Computed values

We ran HSE06 on In on Ga's site next to a vacancy of N in wurtzite GaN (P63mc) (in its lowest form at each charge) (remark: a charge isn't stable at this strain; not checked against measurements) and found that its change in defect formation energy at -1.5% volumetric strain under hydrostatic deformation, charge state +2, Fermi level at the VBM is 192 meV, its change in defect formation energy at -2% biaxial strain in the (001) plane for charge state +2, with the Fermi level at the VBM is 461 meV and its strain-induced shift in formation energy for the lowest-energy defect orientation, uniaxial stress along [100], -1% strain, q = +2, E_F = E_VBM is 142 meV. We ran HSE06 on the C_Si-Sc_Si complex in 4H-silicon carbide (in its lowest form at each charge) (remark: not checked against measurements) and found that its formation energy relative to the unstrained crystal at -1.5% hydrostatic volume strain, defect charge 0 is 91 meV, its formation energy relative to the unstrained crystal at +1.5% hydrostatic volume strain, defect charge 0 is -95 meV, its formation energy at -2% (001) biaxial strain relative to the unstrained crystal, q = 0 is 367 meV, its formation energy at +2% (001) biaxial strain relative to the unstrained crystal, q = 0 is -481 meV, its formation energy at -1% strain under [100] uniaxial stress relative to the unstrained crystal, charge state 0, energetically most favourable orientation is -22 meV and its formation energy at +1% strain under [100] uniaxial stress relative to the unstrained crystal, charge state 0, energetically most favourable orientation is -147 meV. We ran HSE06 on a Sn_Zn center in sphalerite zinc telluride (in its lowest form at each charge) (remark: not checked against measurements) and found that its change in defect formation energy at -1.5% volumetric strain under hydrostatic deformation, charge state +1, Fermi level at the VBM is 116 meV, its change in defect formation energy at +1.5% volumetric strain under hydrostatic deformation, charge state +1, Fermi level at the VBM is -111 meV, its change in defect formation energy at -2% biaxial strain in the (001) plane for charge state +1, with the Fermi level at the VBM is 196 meV, its change in defect formation energy at +2% biaxial strain in the (001) plane for charge state +1, with the Fermi level at the VBM is -46 meV, its formation energy relative to the unstrained crystal at -1% strain under [110] uniaxial stress, charge +1, Fermi energy at the valence band edge is 81 meV and its formation energy relative to the unstrained crystal at +1% strain under [110] uniaxial stress, charge +1, Fermi energy at the valence band edge is -12 meV. We ran HSE06 on the Ga_Si-Hᵢ complex in quartz (silica) (P3₂21) (in its lowest form at each charge) (remark: not checked against measurements) and found that its formation energy relative to the unstrained crystal at -1.5% hydrostatic volume strain, defect charge 0 is 35 meV, its formation energy relative to the unstrained crystal at +1.5% hydrostatic volume strain, defect charge 0 is -33 meV, its formation energy at -2% (001) biaxial strain relative to the unstrained crystal, q = 0 is 102 meV, its formation energy at +2% (001) biaxial strain relative to the unstrained crystal, q = 0 is -104 meV, its formation energy at -1% strain under [100] uniaxial stress relative to the unstrained crystal, charge state 0, energetically most favourable orientation is 4 meV and its formation energy at +1% strain under [100] uniaxial stress relative to the unstrained crystal, charge state 0, energetically most favourable orientation is -44 meV.